First-principles data

compound  space group  case  functional  result
Au4Al  F-43m  -  r²SCAN  magnetization M 0.00 Bohr magnetons per atom
Hf2Si2AsSe  P4/nmm  no spin  r²SCAN  incompressibility 117 GPa
Ba3Ag2AuBi3  Cmcm  -  r²SCAN  formation energy from the elements -0.84 eV atom⁻¹
Li4Ni3Cu9  R32  -  r²SCAN  magnetization M 0.00 Bohr magnetons per atom
RbCrF3  P3121  -  r²SCAN  magnetization M 0.80 Bohr magnetons per atom
Co2F7  P21  -  r²SCAN  mass density 3.92 g cm⁻³; decomposition energy (negative if stable) 14 meV/atom; atomisation energy per atom 3.69 eV atom⁻¹
K2Mo3O10  Fmm2  -  r²SCAN  formation energy from the elements -2.11 eV atom⁻¹
BaWSiN4  I-4  -  HSE06  calculated band gap E_g 3.82 eV